Computed values

PBEsol (partly with r²SCAN force constants) + T-matrix and Boltzmann transport gives Cu in an interstitial position (Cu_i) in monoclinic HfO2 (charge +1, no free-carrier scattering, 1e20 defects/cm³, axes a < b < c) (remark: the same calculation in r2SCAN missed its lab check on dopants that give free carriers; the defect's scattering is probably a little low; the host's anharmonic force constants fit less well than usual) a κ_ph (∥ a, 300 K) of 11.3 W/m-K, a phonon thermal conductivity in the b direction at 300 K of 13.0 W/m-K and a lattice thermal conductivity perpendicular to the ab plane at 300 K of 9.83 W/m-K.
HSE06 (partly with r²SCAN force constants) + T-matrix and Boltzmann transport predicts that a La substitutional on C (LaC) in 4H-SiC (4H polytype, hexagonal (h) C site, charge +2, 1 unpaired electron, La relaxed off the site, no free-carrier scattering, 1e20 defects/cm³) (remark: the same calculation in r2SCAN missed its lab check on dopants that give free carriers; the defect's scattering is probably a little low; leaves out scattering by the defect's spin or reorientation; from a small supercell, whose images affect the defect strongly) has a lattice thermal conductivity perpendicular to the c axis at 300 K of 122 W/m-K and a c-axis lattice thermal conductivity κ_L at 300 K of 110 W/m-K.